Simulation summary

With dielectric-dependent PBE0, we obtain for the a-Dy0.9Al0.1O0.91N0.39/GaN insulator-semiconductor interface (remark: a learned potential made the glass; 4f levels left out) a computed insulator band gap of 3.494 eV.
With dielectric-dependent PBE0, we obtain for the a-Zn0.8Ta0.2O1.3/InSb insulator-semiconductor interface (remark: a learned potential made the glass; this method failed its lab check) a computed insulator band gap of 4.266 eV.
With dielectric-dependent PBE0, we obtain for amorphous SiZrO4 on Si (remark: a learned potential made the glass; this method failed its lab check) a computed insulator band gap of 7.309 eV.
Calculations on amorphous Hf0.8Si0.2O2 on Si3Ge with dielectric-dependent PBE0 (remark: a learned potential made the glass; this method failed its lab check) yield a computed insulator band gap of 6.599 eV.
Calculations on the a-NdO0.91N0.39/4H-SiC insulator-semiconductor interface with dielectric-dependent PBE0 (remark: a learned potential made the glass; 4f levels left out) yield a computed insulator band gap of 2.816 eV.
With dielectric-dependent PBE0, we obtain for the a-Ti0.8Ho0.2O1.9/Si insulator-semiconductor interface (remark: a learned potential made the glass; this method failed its lab check; 4f levels left out) a computed insulator band gap of 4.789 eV.
With dielectric-dependent PBE0, we obtain for the a-Si0.9Mg0.1O1.9/single-layer MoS2 insulator-semiconductor interface (remark: a learned potential made the glass; this method failed its lab check) a computed insulator band gap of 8.866 eV.
Calculations on the a-Zr0.7P0.3O1.31N0.56/single-layer WSe2 insulator-semiconductor interface with dielectric-dependent PBE0 (remark: a learned potential made the glass; this method failed its lab check) yield a computed insulator band gap of 4.482 eV.